When Mg3BeTe4 (I-42m) is calculated with G0W0@r²SCAN (with r²SCAN's spin-orbit coupling added), the computed direct bandgap E_g,dir (G0W0 with SOC) is 3.71 eV and the computed energy difference between the lowest direct and fundamental quasiparticle gaps (G₀W₀ including spin–orbit coupling) is 0.00 eV.

We ran DFT-r2SCAN on Pb₂GeO₄ (#135) and found that its modulus of rigidity is 20 GPa and its Young's modulus E is 55 GPa.